First-principles data

According to LC-ωPBE-D3(BJ)/SMD//B3LYP-D4, the aqueous cleavage of the Si-N bond of Si(NH2)2F-NHSiH3 (a cluster model of silicon nitride) by NH2OH (by its O) (3 further explicit waters, etchant at 1 mol/L, associative path) (remark: this method missed its lab check; the change with temperature is unreliable; probably overstates the barrier, as another protonated group would leave first; ωB97M-V's Si-N barriers are far below those from measured etch rates) has a log10 k (Eyring, per bond, k in s⁻¹, 80 °C, 1 M etchant) of 4.3.

According to r²SCAN-D4/SMD//B3LYP-D4, the aqueous cleavage of the Si-O bond of Si(OH)2F-OSiH3 (a cluster model of SiO2) by water (helped by acetic acid) (3 added explicit waters, c(etchant) = 1 mol/L, along the associative path) (remark: this method missed its lab check) has a reactant-complex free energy at 25 °C, referenced to the free reactants of 3.1 kJ/mol, an activation free energy from the separated reactants to the first transition state (Si–O bond formation) at 25 °C of 35.6 kJ/mol, a relative Gibbs energy of intermediate 1 (adduct, 25 °C, separated reactants = 0) of 27.4 kJ/mol, a free energy of the second transition state (2 hydrogen transfers) with respect to the isolated reactants at 25 °C of 35.5 kJ/mol, a G_rel of intermediate 2 (adduct, 25 °C, reference: reactants at infinite separation) of 38.9 kJ/mol and a Gibbs free energy change for forming the third intermediate (adduct) from the isolated reactants at 25 °C of 45.2 kJ/mol.

At the HSE06 on r²SCAN geometries level, a Ga atom (bonded to 4 O; 3.67 Å from the defect) at interstitial H (charge -1; as a hydroxyl; nearest metals Ga at 2.3 Å, Ga at 2.5 Å, Ga at 2.6 Å, Ga at 2.9 Å and Ga at 3.2 Å) in amorphous Ga2O3 (remark: such values missed their lab check; a learned potential made the glass; metals trap two of the electrons, and in HSE06 such forms are almost never as stable as charge +1; includes a lasting rearrangement of the glass; the sign means little, as η is near 1) shows a ⁷¹Ga quadrupolar coupling constant C_Q of 13.9 MHz.

At the r²SCAN+rVV10 level, the reaction O-Hf(C5H5)(NMe2)2* + H2O → O-Hf(C5H5)(NMe2)(OH)* + HNMe2 (co-reactant's ligand exchange; following O-H* + HfCp(NMe2)3 → O-Hf(C5H5)(NMe2)2* + HNMe2; the grafted Hf is bonded to two O of the surface) on hydroxylated m-ZrO2(-111) with 4.5 bridging OH groups per nm² (cell cross-section 1.33 nm² parallel to the surface) shows a Bader charge on the reacting Hf atom in the transition state of 2.50 e, a Bader charge on the reacting N atom in the transition state of -1.22 e, a Bader charge on the reacting O atom in the transition state of -1.29 e and a Bader charge on the reacting H atom in the transition state of 0.58 e.

According to LAK on r²SCAN geometries, a Ga atom (bonded to 4 O; 3.74 Å from the defect) at interstitial H (charge -1; as H on metal; nearest metals Zn at 1.7 Å, Zn at 1.7 Å, In at 2.6 Å, Ga at 3.3 Å and Zn at 3.3 Å) in amorphous InGaZnO4 (remark: such values missed their lab check; a learned potential made the glass; usually not the lowest form at this charge) has a ⁷¹Ga quadrupolar coupling constant C_Q of 8.5 MHz.

According to B2GP-PLYP-D3(BJ)//ωB97X-D3(BJ), the reaction GaH2(g) + e⁻ → GaH⁻(g) + H(g) (remark: not checked against measurements) has a 0 K thermochemical threshold energy of 1.57 eV.

At the PBEsol (partly with r²SCAN force constants) + T-matrix and Boltzmann transport level, titanium on the carbon site (Ti_C) in β-silicon carbide (charge state +2, off-site Ti (interstitial–vacancy-like), free-carrier scattering neglected, defect concentration 1×10²⁰ cm⁻³) (remark: the same calculation in r2SCAN missed its lab check on dopants that give free carriers; the defect's scattering is probably a little low; from a small supercell, whose images affect the defect strongly) shows an average phonon-defect scattering rate at 2 THz of 0.71 ns⁻¹, an average phonon-defect scattering rate at 3 THz of 5.0 ns⁻¹, an average phonon-defect scattering rate at 4 THz of 30 ns⁻¹, an average phonon-defect scattering rate at 6 THz of 270 ns⁻¹, an average phonon-defect scattering rate at 8 THz of 220 ns⁻¹ and an average phonon-defect scattering rate at 12 THz of 230 ns⁻¹.

At the rev-vdW-DF2 level, AlH3(NMe3) adsorbed on bare Ru(0001) (adsorbed without dissociation, 0.99/nm²) (remark: the same calculation in r2SCAN+rVV10 missed its lab check) shows an adsorption energy E_ads (negative = exothermic) of -4.17 eV.

At the LAK level, orthorhombic YRhSi (Pnma, #62) (r2SCAN-relaxed structure, b < a < c) shows a ballistic conductance per unit area across the (111) plane of 0.374 ×10¹⁵ S/m².

According to ωB97M-V//r²SCAN+rVV10, the etch reaction CoCl2(s) + CH4(g) → CoCl(CH3)(g) + HCl(g) of CoCl2 bulk (R-3m) (remark: only r2SCAN+rVV10 has a lab check's verdict) has a ΔE_overall per atom removed of 4.30 eV.

According to harmonic transition-state theory on rev-vdW-DF2, Al(CH3)2BrCl* → Al(CH3)2Cl* + Br* on the Al-terminated Al3Ti(110) surface (remark: this method missed its lab check on barriers; an adsorbate has partly split) has a base-10 logarithm of the per-site reverse rate constant in s⁻¹ at 300 °C and unit coverages of 8.5.

At the HSE06-D3(BJ)//r²SCAN+rVV10 level, the reaction Zn* + 2 F* + HBr(g) → Zn vacancy + ZnFBr(g) + HF(g) at a top Zn atom (originally bonded to 5 F) on (110) ZnF2 surface (simulation cell with a 1.65 nm² cross-section parallel to the surface) (remark: r2SCAN+rVV10 missed its lab check on which materials etch) shows a ΔE_overall per atom removed of 2.67 eV.